Simulation summary

PBEsol ΔSCF on r²SCAN+rVV10 geometries run on hydroxylated (111)-oriented slab of bixbyite Y2O3 with 3.1 bridged OH groups per nm², C atom (in C2H5O; bonded to 2 H, O and C) of reacted EtOH (split into C2H5O (on Y) and H (on O)), adsorbate coverage of 0.52 per nm² (remark: its lab check passed, but had no case like this; other products may be lower) finished: C 1s core-level binding energy (CLBE, from the surface's pre-adsorption vacuum level, aligned to one measured peak) = 290.21 eV
TASK on r²SCAN geometries run on rutile GeO2 (P42/mnm) with Ti on 2.08% of the Ge sites (7.5×10²⁰ cm⁻³), periodic array of neutral dopants, at the undoped r2SCAN lattice, no spin-orbit coupling (remark: not checked against measurements) finished: calculated intrinsic band gap of the host material = 3.378 eV